Calculated properties

Calculations on one impact of a neutral 25 eV Ar atom on clean W(110) dosed with 14.2 F atoms per nm² (incident along the normal, aimed at a point 0.1 Å from the highest atom, which is F, on a line that passes 0.08 Å from F 1.6 Å above the top and 1.37 Å from W at the top, slab at 0 K, depths below the host's highest atom, negative above it) with r2SCAN molecular dynamics (remark: one trajectory, not a mean) yield a kinetic energy of the substrate at t = 79.3 fs of 10.93 eV, a kinetic energy of the substrate at t = 106.2 fs of 9.13 eV, a kinetic energy of the substrate at t = 132.3 fs of 6.35 eV, a kinetic energy of the substrate at t = 158.2 fs of 7.25 eV, a kinetic energy of the substrate at t = 200.7 fs of 8.01 eV and a kinetic energy of the substrate at t = 370.7 fs of 5.32 eV. With r2SCAN-D4//ωB97X-D3(BJ), we obtain for the gas-phase dissociative ionization e⁻ + VPhCl3 → VCl3 + Ph⁺ + 2 e⁻ (remark: not checked against measurements) a 0 K thermochemical threshold energy of 10.61 eV. Calculations on Mg on Si's site next to interstitial Li in alpha-quartz SiO2 (P3221) (in its lowest form at each charge) with DFT-HSE06 (remark: the spin is unsure; not checked against measurements) yield a (+/0) level relative to the valence band maximum of 1.12 eV, a ∂(ε(+1/0) − E_VBM)/∂P of 30 meV/GPa and a d[EC − ε(+1/0)]/dP of 75 meV/GPa. With PBEsol on HSE06 geometries, we obtain for the Si_{Hf}–Sn_{Hf} center in baddeleyite-type HfO₂ (charge +1, spin 1/2, about C1 symmetry, nucleus: O with 1 Si at 1.67 Å and 2 Hf at 2.21 to 2.76 Å, 2.14 Å from the atom with the most spin) a ¹⁷O hyperfine coupling (Axx + Ayy + Azz)/3 of -45.6 MHz, a ¹⁷O anisotropic HFCC A_aniso (A∥ = A_iso + 2A_aniso) of -54.1 MHz, a CQ(¹⁷O) of 5.43 MHz and an integrated spin magnetization in the atom's Voronoi volume of 0.339 electrons. With HSE06 band edges on the r2SCAN+rVV10 line-up, we obtain for a short-circuited Nb(111)/wurtzite AlN(0001)/Nb(111) capacitor (8 cation planes thick, bcc Nb strained to fit the film, abrupt single-domain model) (remark: this method missed its lab check; an electrode reconstructed) an n-type Schottky barrier with polarisation pointing away from the interface of 2.55 eV, an EC − EF at the interface that the polarisation points towards of 2.77 eV, a φBp at the interface where P points from the electrode into the film of 3.12 eV and a hole injection barrier at the electrode to which the polarization points of 2.90 eV. Calculations on AlN:Ga,Gd (4.17 and 4.17 cat%, respectively), layered hexagonal structure with the layers fixed flat (stress-free, one quasi-random Al44Ga2Gd2N48 cell) with r2SCAN+rVV10 yield an effective coordination number around Al of 4.5, a mean interatomic distance from Al to its bonded neighbors of 1.949 Å, an effective coordination number around Ga of 4.6, a mean interatomic distance from Ga to its bonded neighbors of 2.009 Å, an effective coordination number around Gd of 4.9 and a mean interatomic distance from Gd to its bonded neighbors of 2.212 Å. Calculations on the reaction SiH₃Cl* → SiH₃* + Cl* on Ru/Si-terminated CsCl-type RuSi(110) with 16.5 Ru per nm² preadsorbed (0.97 nm² cell) with harmonic transition-state theory on RPBE//rev-vdW-DF2 (remark: the surface itself rearranges; the program warned about an electronic state; only an estimate, as no saddle converged; may be too fast, as any rise to the separated fragments isn't counted; a reactant or product has no intact minimum) yield a log10(k_rev/s⁻¹) at 300 °C, per site at unit coverages of -8.5. Calculations on an In atom (bonded to 5 O at 2.09 to 2.22 Å) (the higher in coupling of 2 such) in amorphous In-Zn oxide (In:Zn = 5:1) (defect-free, quenched sample 6) with DFT-r2SCAN (remark: such values missed their lab check, which had only other elements; a learned potential made the glass) yield a C_Q (e²qQ/h) of ¹¹⁵In of 241 MHz and an asymmetry ηQ of the quadrupole coupling tensor of 0.25. Calculations on the band of the bend of SiH bonded to three Si (2 modes per cell) at the reacting site after the step Cl* + H* → HCl(g) (at two top atoms that face each other across a trough (Ge-Cl and Ge-H)) on otherwise hydrogen-terminated Si(110) surface (1.3 nm² cell) with r2SCAN+rVV10 (remark: the product may have lower forms) yield a ν̃_harm of the band's lowest-wavenumber component of 622 cm-1 and a highest harmonic frequency in the band of 630 cm-1. With G0W0@ωB97X-D3(BJ)//ωB97X-D3(BJ), we obtain for gaseous ZrF4(NMe3) (name: tetrafluoro(trimethylamine)zirconium) (remark: not checked against measurements) an ionization energy of occupied level 13, counted from the highest, degenerate levels grouped of 17.6 eV, an ionization energy of occupied level 14, counted from the highest, degenerate levels grouped of 20.9 eV, an ionization energy of occupied level 15, counted from the highest, degenerate levels grouped of 24.0 eV, an ionization energy of occupied level 16, counted from the highest, degenerate levels grouped of 29.9 eV, an ionization energy of occupied level 17, counted from the highest, degenerate levels grouped of 34.6 eV and an ionization energy of occupied level 18, counted from the highest, degenerate levels grouped of 35.7 eV. With LDA on r2SCAN+rVV10 geometries, we obtain for a shorted capacitor of polar (Pca21) ZrO2 (111) between Ru(0001) electrodes (6 cation planes thick, hcp Ru strained to fit the film, abrupt single-domain model, polarization counted from cubic fluorite, with 1/2 O removed for each outermost cation at its top interface, polarized toward the top interface) (remark: not checked against measurements) an Ez in the film (+z along the out-of-plane polarization) of -0.8 MV/cm. Calculations on the etch step *AsH2 + *AsH → *As + AsH3(g) (AsH3 forming from AsH2 and a neighbouring AsH; once the site has reacted with 3 HCl) on clean (110) facet of In₀.₅Ga₀.₅As (1.46 nm² cell) with HSE06-D3(BJ)//r2SCAN+rVV10 (remark: its k-points omit Γ, so the gap may be too wide; the alloy is an ordered stand-in; the saddle covers only a later part of the step) yield a calculated thin-slab energy gap at the reaction saddle point, taking surface states into account of 1.99 eV. Calculations on the band of the bend of OH bonded to Ga and In (the higher in wavenumber of 2 such; one mode per cell) at the reacting site after the step O-H* + HfCl4 → O-HfCl3* + HCl on amorphous InGaZnO4 with 6.9 OH per nm² (1.2 nm² cell) with r2SCAN+rVV10 (remark: such values missed their lab check in r2SCAN+rVV10; one small patch, and a learned potential made the glass; the product may have lower forms) yield a harmonic frequency of 1105 cm-1 and a harmonic frequency of the deuterated isotopologue (D replacing H) of 813 cm-1. Calculations on a surface Co atom (bonded to 9 Co, and to 2 C and Co of the adsorbate; 0.2 Å above the adsorbate-free surface's top heavy atom; one of 2 alike) beside intact adsorbed CoCp2 on bare Co(0001) (coverage 1.19 per nm²) with RPBE ΔSCF on r2SCAN+rVV10 geometries (remark: its lab check passed, but had no case like this; partly dissociated, with a bond stretched by over 18%; at best metastable, as a reacted form is lower; about the mean of a spin-split line) yield a ΔBE(Co 2p3/2) vs. the substrate peak of -0.14 eV. Calculations on polar orthorhombic (Pca21) HfO2 with Si on 6.25% of the cation sites and Ti on 6.25% of the cation sites (stress-free, one quasi-random Hf28Si2Ti2O64 cell, uniform polarization reversal through the tetragonal structure) with r2SCAN+rVV10 (remark: the polar phase is strongly distorted; the tetragonal structure is distorted) yield a mean anion displacement relative to the cations of 0.366 Å and an average effective charge carried by an anion during switching of -1.90 e. With harmonic transition-state theory on optB88-vdW//rev-vdW-DF2, we obtain for O₂* splitting into 2 O* on Ru(10-15) precovered with 1.2 dmbd per nm² (1.69 nm² cell, dmbd: 2,3-dimethylbutadiene) (remark: the same calculation in rev-vdW-DF2 missed its lab check on clean surfaces' barriers; any barrier to entering the layer is left out) a log10(reaction probability per collision from the gas) at 300 °C, site blocking by the layer ignored of 0.0. With PBEsol on HSE06 geometries, we obtain for Au_{Al} in wurtzite AlN (P6₃mc) (charge 0, spin 1, about C1 symmetry, nucleus: Au with 4 N at 2.11 to 2.18 Å, part of the defect and with the most spin) an integrated spin magnetization in the atom's Voronoi volume of 0.600 electrons. Calculations on Pd diffusion by exchange with a vacancy in Al₃Ru₂ (I4/mmm) (on Ru's site, paired with a vacancy of Ru) with PBEsol on r2SCAN geometries (remark: not checked against measurements) yield an impurity–vacancy binding energy (positive if attractive) of 0.17 eV. With PBEsol on HSE06 geometries, we obtain for an O vacancy with added NH (charge 0; 0.2 Å into the amorphous Si4O5N2 from the interface; nearest its centre are H at 0.5 Å, N at 0.5 Å and Si at 1.9 Å) in a stack of Si(001) with an overlayer of Si₄O₅N₂ (remark: atoms' shifts narrowly missed their lab check; one small model of the interface) a defect-induced initial-state Si 2p binding-energy shift averaged over 2 atoms 3.8 Å from the defect center of 0.00 eV and a defect-induced initial-state N 1s CLS of a single atom at 4.0 Å from the centre of the defect of 0.07 eV. With RPBE//rev-vdW-DF2, we obtain for the loss of one H atom from adsorbed RhH(PF₃)₄ to the Rh(111) surface, leaving Rh(PF₃)₄* and H*, at a PF₃ precoverage of 1.9 per nm² (1.57 nm² cell) a TS energy vs. gas-phase reactant of 1.21 eV. Calculations on an O atom (bonded to 2 Si of the surface) of reacted RuO4 (split into ORu (on Ge and Si), 2 × O (on Ge and Si) and O (on Si)) on bare Si0.5Ge0.5(100), with buckled dimers (p(2×2)) (coverage 0.82 per nm²) with HSE06 ΔSCF on r2SCAN+rVV10 geometries (remark: not checked against measurements; one random arrangement of the alloy; other products may be lower) yield an O 1s core-level shift (CLS) from the line of O bound to Ru in gas-phase RuO₄ of -3.03 eV. With PBE0-D3(BJ)/SMD//B3LYP-D4 with 12 explicit outer waters, we obtain for the aqueous half-reaction [WO₂Cl₂(OH)₂]²⁻ + H⁺ + e⁻ ⇌ [WOCl₂(OH)₃]²⁻ (remark: the method's mean absolute error on like measurements is 0.19 V) a standard reduction potential on the SHE scale of -0.48 V. With harmonic transition-state theory on rev-vdW-DF2, we obtain for the reaction Al(N(CH3)2)3* + ZrCp2Cl2* → Al(N(CH3)2)3Cl* + ZrCp2Cl* on Al-terminated D023-ZrAl3(110) (remark: this method missed its lab check on barriers) a 200 °C forward rate constant per site at unit coverages, log10(k/s⁻¹) of -1.0, a 300 °C forward rate constant per site at unit coverages, log10(k/s⁻¹) of 1.3, a 400 °C forward rate constant per site at unit coverages, log10(k/s⁻¹) of 2.9 and a log10(k_rev/s⁻¹) at 300 °C, per site at unit coverages of 1.7. Calculations on ZrCp(NMe2)3 adsorbed on Ge(100)-(2×1), with one OH and one H on each dimer, and every OH on the same side of the row (coverage 0.78 per nm², reacted: ZrC11H25N3O (with H2O from the surface, on Ge)) with rev-vdW-DF2//r2SCAN+rVV10 (remark: not checked against measurements; other products may be lower) yield a reactive adsorption energy relative to the gas-phase molecule (negative = exothermic) of -2.01 eV.